- CoIrGeSi(100) surface (P2$_1$), t$_{film}$ = 9.3 Å: PBE work function 4.56 eV
- MnP-type NiGe(010) surface, t$_{film}$ = 6.9 Å: LDA work function 4.90 eV
- CuAgCo$_2$(010) surface (Cm), t$_{film}$ = 6.5 Å: vdW-DF-cx work function 4.29 eV
- Sn$_2$CuAu(001) surface (Pnnm), t$_{film}$ = 8.6 Å: PBE+D3 work function 4.47 eV
- SnMn$_3$(0001) surface (P6$_3$/mmc), t$_{film}$ = 6.4 Å: r2SCAN (remark: doubtful) work function 4.33 eV
- AuCoC$_2$Se$_2$(010) surface (Pc), t$_{film}$ = 11.3 Å: r2SCAN+rVV10 work function 5.12 eV
- TaSiAs(100) surface (P4/nmm), t$_{film}$ = 8.8 Å: PBE work function 4.57 eV
- TaAs, (100) thin film, thickness: approx. 9 Å: RPBE work function 4.36 eV
- Sn$_3$HfTe$_6$S$_2$, freestanding sheet: r2SCAN (remark: doubtful) work function 5.48 eV
- NiPdGeSi(010) surface (Pmc2$_1$), t$_{film}$ = 11.9 Å: r2SCAN work function 4.25 eV
- Ta2Mo (Fmmm), (001) surface, 13.6 Å film: PW91 work function 4.69 eV
- NbP(110) surface (I4$_1$md), t$_{film}$ = 5.8 Å: PBE work function 3.55 eV
- YCoC2 (Amm2), (010) surface, 6.8 Å film: PBE work function 4.08 eV
- NbN, (11$\bar{2}$0) thin film, about 9 Å thick, with tantalum in place of the outermost niobium: PBE work function 4.47 eV
- TiLaSi$_2$(100) surface (Pmn2$_1$), t$_{film}$ = 9.3 Å: LDA work function 3.44 eV
- Mo$_3$TaTi$_2$(010) surface (Cmmm), t$_{film}$ = 6.9 Å: WC work function 4.38 eV
- CrW$_4$(0001) surface (R$\bar{3}$m), t$_{film}$ = 4.5 Å: PW91 work function 3.90 eV
- Ti$_2$SiGe$_3$(100) surface (C2), t$_{film}$ = 6.5 Å: LDA work function 4.39 eV
- HfWO4 (Cmmm), (010) surface, 14.0 Å film: PBE work function 3.56 eV
- delta-TiN(001) surface, t$_{film}$ = 14.9 Å: PBE work function 2.88 eV; vs measured: TiN (Fm-3m): work function = 4.7 eV
- Al$_2$NiRu(110) surface (P4/mmm), t$_{film}$ = 8.4 Å: RPBE work function 4.68 eV
- TiSb$_2$(101) surface (I4/mcm), t$_{film}$ = 4.3 Å: LDA work function 4.77 eV
- LaAuGe (P63mc), (11-20) surface, 6.7 Å film: PBEsol work function 3.85 eV
- tungsten vanadium sulfide (WVS4), Vac_V (q = 0) in a sheet, periodic cell with 36 atoms: PBEsol work function 5.87 eV